Computed values

Within DFT-PBEsol, AgMg5 [R32, No. 155] is found to have a computed band gap of 0.00 eV.
Y2ZnPd3 [R-3m] was studied in PBEsol+DMFT, where its largest lasting moment of a d shell in the paramagnet equals 0.005 μB, its largest instantaneous moment of a d shell equals 0.707 μB and its mass enhancement of the quasiparticles equals 1.008.